DFT results

crystal  system  method  Cu-Cu bond length (min) [Å]  longest Cu–Cu bond length [Å]  Cu–N bond length to the adsorbate [Å]
bare Cu(111)  surface Cu atom (bonded to 9 Cu, and to N of the adsorbate; 0.2 Å above the adsorbate-free surface's top heavy atom) beside intact adsorbed MeNH2, coverage 1.14 per nm²  r2SCAN+rVV10  2.55  2.60  2.08